First-principles data

MgNi2P2 in I4/mmm
functional: r²SCAN
K0: 145 GPa

ScAgGa2 in P4/mmm
functional: r²SCAN
K0: 90 GPa